DFT results

According to RPA@PBEsol, cubic Cu3Zn in Fm-3m (remark: doubtful: it includes the strain energy of another functional's geometry) has a ΔHf of -0.07 eV per atom. As measured, Cu3Zn (phase not stated) has a formation enthalpy of -30.1 kJ/mol, or -0.0781 eV/atom (298 K).
At the HSE12+SOC level, tetragonal NNbZr in P4/nmm (with the lattice vectors of NbMoN) shows an electronic density of states near the Fermi level (within about 0.2 eV) of 0.299 states/eV per atom.